compound  symmetry  system  functional  remark  result
HfBaSi3O9  P-6c2  Ba vacancy diffusion, ion charge: 2, path: the easiest  HSE06 on a learned potential's paths  -  activation barrier for hopping 1.58 eV
Li2TaNbO6  R3  W on Nb's site  HSE06  further charges may be stable  transition level ε(1+/0) measured from the VBM 4.08 eV; transition level ε(1+/0) measured down from the CBM 1.07 eV
hexagonal La2O3  P-3m1  Ge on La's site next to Y on La's site  PBE0  the host may rearrange around Ge_La–Y_La(-3)  binding energy of the complex (> 0 is attractive) for (Ge_La-Y_La)′′′ from Ge_La′′′ + Y_La^× 0.15 eV
As2Se2S  C2/m  point defect Va_Se, site 4i at 0.48 0 0.72  DD-RSH-CAM  -  transition level ε(2+/2−) measured from the VBM 0.65 eV; transition level ε(2+/2−) measured down from the CBM 0.38 eV